scalar-relativistic r2SCAN run on chlorine–lutetium neutral-atom pair in isolation, lowest-lying electronic state obtained finished: ΔE from the lowest to the next-lowest electronic configuration found at R = 0.8 Å = 0.28 eV, ΔE from the lowest to the next-lowest electronic configuration found at R = 0.9 Å = 0.66 eV, ΔE from the lowest to the next-lowest electronic configuration found at R = 1 Å = 0.48 eV, ΔE from the lowest to the next-lowest electronic configuration found at R = 1.1 Å = 0.07 eV, ΔE from the lowest to the next-lowest electronic configuration found at R = 1.2 Å = 0.25 eV, ΔE from the lowest to the next-lowest electronic configuration found at R = 1.3 Å = 0.45 eV
scalar-relativistic r2SCAN run on an isolated pair of neutral Mg and Sr atoms, lowest electronic state found finished: ΔE from the lowest to the next-lowest electronic configuration found at R = 2.8 Å = 0.14 eV, ΔE from the lowest to the next-lowest electronic configuration found at R = 3 Å = 0.11 eV, ΔE from the lowest to the next-lowest electronic configuration found at R = 3.25 Å = 0.39 eV, ΔE from the lowest to the next-lowest electronic configuration found at R = 3.5 Å = 0.63 eV, ΔE from the lowest to the next-lowest electronic configuration found at R = 3.75 Å = 0.84 eV
scalar-relativistic r2SCAN run on carbon–lanthanum neutral-atom pair in isolation, lowest-lying electronic state obtained finished: ΔE from the lowest to the next-lowest electronic configuration found at R = 0.15 Å = 0.91 eV, ΔE from the lowest to the next-lowest electronic configuration found at R = 0.2 Å = 0.96 eV, ΔE from the lowest to the next-lowest electronic configuration found at R = 0.25 Å = 0.56 eV, ΔE from the lowest to the next-lowest electronic configuration found at R = 0.4 Å = 0.38 eV, ΔE from the lowest to the next-lowest electronic configuration found at R = 0.45 Å = 0.54 eV, ΔE from the lowest to the next-lowest electronic configuration found at R = 0.5 Å = 0.87 eV
scalar-relativistic r2SCAN run on an isolated pair of neutral Mg and Ag atoms, lowest electronic state found finished: ΔE from the lowest to the next-lowest electronic configuration found at R = 1 Å = 0.33 eV, ΔE from the lowest to the next-lowest electronic configuration found at R = 1.1 Å = 0.02 eV, ΔE from the lowest to the next-lowest electronic configuration found at R = 1.2 Å = 0.30 eV, ΔE from the lowest to the next-lowest electronic configuration found at R = 1.3 Å = 0.53 eV, ΔE from the lowest to the next-lowest electronic configuration found at R = 1.4 Å = 0.71 eV, ΔE from the lowest to the next-lowest electronic configuration found at R = 1.5 Å = 0.86 eV
scalar-relativistic r2SCAN run on magnesium–iodine neutral-atom pair in isolation, lowest-lying electronic state obtained finished: ΔE from the lowest to the next-lowest electronic configuration found at R = 0.4 Å = 0.41 eV, ΔE from the lowest to the next-lowest electronic configuration found at R = 0.5 Å = 0.35 eV, ΔE from the lowest to the next-lowest electronic configuration found at R = 0.6 Å = 0.57 eV
scalar-relativistic r2SCAN run on barium–rhenium neutral-atom pair in isolation, lowest-lying electronic state obtained finished: ΔE from the lowest to the next-lowest electronic configuration found at R = 1.4 Å = 0.02 eV, ΔE from the lowest to the next-lowest electronic configuration found at R = 1.5 Å = 0.57 eV, ΔE from the lowest to the next-lowest electronic configuration found at R = 1.8 Å = 0.57 eV, ΔE from the lowest to the next-lowest electronic configuration found at R = 2 Å = 0.33 eV, ΔE from the lowest to the next-lowest electronic configuration found at R = 2.2 Å = 0.85 eV, ΔE from the lowest to the next-lowest electronic configuration found at R = 2.4 Å = 0.56 eV
scalar-relativistic r2SCAN run on palladium–silver neutral-atom pair in isolation, lowest-lying electronic state obtained finished: ΔE from the lowest to the next-lowest electronic configuration found at R = 0.35 Å = 0.03 eV, ΔE from the lowest to the next-lowest electronic configuration found at R = 0.45 Å = 0.14 eV, ΔE from the lowest to the next-lowest electronic configuration found at R = 0.5 Å = 0.68 eV, ΔE from the lowest to the next-lowest electronic configuration found at R = 0.8 Å = 0.87 eV, ΔE from the lowest to the next-lowest electronic configuration found at R = 0.9 Å = 0.31 eV, ΔE from the lowest to the next-lowest electronic configuration found at R = 1 Å = 0.27 eV
scalar-relativistic r2SCAN run on cadmium–osmium neutral-atom pair in isolation, lowest-lying electronic state obtained finished: ΔE from the lowest to the next-lowest electronic configuration found at R = 1.1 Å = 0.26 eV, ΔE from the lowest to the next-lowest electronic configuration found at R = 1.2 Å = 0.02 eV, ΔE from the lowest to the next-lowest electronic configuration found at R = 1.3 Å = 0.29 eV, ΔE from the lowest to the next-lowest electronic configuration found at R = 1.4 Å = 0.24 eV, ΔE from the lowest to the next-lowest electronic configuration found at R = 1.5 Å = 0.07 eV, ΔE from the lowest to the next-lowest electronic configuration found at R = 1.6 Å = 0.13 eV